HSE06 hybrid DFT gives Al8Ru2Ni3Rh3 (P4/mmm) (ε_biax = -0.5% in the (001) plane) a near-Fermi-level density of states (DOS, window half-width ≈ 0.4 eV) of 0.236 states/eV per atom, a strain-induced change in total energy of 0.677 meV atom⁻¹ and an avg. in-plane stress (+ = tension) of -1.838 GPa.
r2SCAN+rVV10 gives Co4Ta3Ge2Si2 (Immm) (using the Zr3Co4Ge2Si2 cell parameters) a near-Fermi-level density of states (DOS, window half-width ≈ 0.4 eV) of 0.534 states/eV per atom.